Computed values

Au₂CuSn₄ (space group No. 12)
functional: PET-OMAD-S (machine-learned potential)
V/N: 22.1 Å³/atom

B₂Ta₃ (space group No. 127), +1.5% uniaxial deformation along [100]
functional: DFT (r2SCAN)
V/N: 12.7 Å³/atom

MgS₃Te₃Zn₅ (space group No. 156)
functional: DFT-PBEsol
electron effective mass: 0.13 m_e

GaLi₃Zr₂ (space group No. 69)
functional: MACE-MPA-0 (machine-learned potential)
V/N: 17.7 Å³/atom